Calculated properties

amorphous SiO2 with 4.1 OH per nm², reaction O-H* + HfCp2Cl2 → O-Hf(C5H5)Cl2* + CpH (HfCp2Cl2 = dichlorobis(cyclopentadienyl)hafnium) at a full inhibitor layer of (dimethylamino)trimethylsilane (bound by SiMe3(NMe2) + H* → SiC3H9* + C2H7N; 2.8 per nm²), 1.45 nm² cell, gas at 10 Pa | transition-state theory on r2SCAN+rVV10 (remark: not checked against measurements; a higher saddle may lie on the way; a spectator ligand has slipped on or left its metal; one patch of a glass that a learned potential made; the slab has a lower form; with estimated vibrations) | log10 of the prefactor of the reaction from the adsorbed state in s⁻¹ (250 °C) 10.6 | log10 of the rate constant of the reaction from the adsorbed state in s⁻¹ (250 °C) -26.2